According to r2SCAN+rVV10, the reaction O-H* + Co(iPr-amd)2 → O-Co(iPr-amd)* + HiPr-amd (first ligand exchange; iPr-amd = N,N'-diisopropylacetamidinato) on α-cristobalite SiO2(101) with 4.9 single silanols per nm² (1.63 nm² cell) (remark: this method missed its lab check on barriers; a spin crossing wasn't calculated; its electronic state is in doubt) has a ΔE‡ (from the adsorbed state) of 0.24 eV. According to HSE06-D3(BJ)//r2SCAN+rVV10, the reaction N-H* + SiH2(NMe2)2 → N-SiH2(NMe2)* + HNMe2 (first ligand exchange) on β-Si3N4(0001) functionalized with 6.0 NH2 and 6.0 NH per square nanometer (cell area 1.50 nm²) (remark: r2SCAN+rVV10 missed its lab check on barriers; a higher saddle may lie on the way) has an intrinsic activation energy (adsorbed state to transition state) of 1.13 eV, a relative energy of the TS (separated reactants = 0) of 0.53 eV, a reverse activation energy relative to the adsorbed products of 1.25 eV and an overall E_a (max. rise from any state to a later state, incl. desorption) of 1.13 eV. According to RPBE//r2SCAN+rVV10, the reaction O-H* + Ta(NtBu)(NEt2)3 → O-Ta(NtBu)(NEt2)2* + HNEt2 (first ligand exchange) on hydroxylated alpha-Al2O3 (0001) surface with 15.3 bridging OH groups per square nanometre (1.37 nm² supercell) (remark: r2SCAN+rVV10 missed its lab check on barriers) has a forward barrier, highest climb from a minimum to a saddle point of 2.52 eV, a saddle-point energy relative to the separated reactants of 3.16 eV and an E_rev‡, largest minimum-to-saddle rise of 0.24 eV. According to rev-vdW-DF2//r2SCAN+rVV10, the reaction Si4H10(g) → Si2H5* + Si2H5* (dissociative adsorption) at the two atoms of one dimer (bare Si and bare Si) on H-terminated Si(001)-(2×1) except at the reaction site (2.36 nm² supercell) (remark: r2SCAN+rVV10 missed its lab check on barriers; a lower path may exist) has a ΔE‡ (from the adsorbed state) of 0.57 eV, a saddle-point energy relative to the separated reactants of -0.18 eV, a reverse barrier of 2.48 eV and a maximum uphill energy along the reaction pathway, from any state to any later one of 0.57 eV. According to rev-vdW-DF2//r2SCAN+rVV10, the etch step (*Ge)2GeBr2 + HBr(g) → (*Ge)GeBr3 + *GeH (HBr breaking the Ge-Ge back bond; once the site has reacted with 1 HBr) on germanium (100) surface in the 2×1 reconstruction with one bromine atom at each end of every dimer (cell area 1.28 nm²) (remark: r2SCAN+rVV10 missed its lab check on barriers; a higher saddle may lie on the way; includes the strain of a crowded layer) has a barrier height ΔE‡ above the adsorbed pre-reaction complex of 1.33 eV, a relative TS energy (separated reactants = 0) of 1.10 eV, a reverse barrier of 1.22 eV and a largest energy rise from any state to a later one on the reaction profile (overall barrier) of 1.33 eV.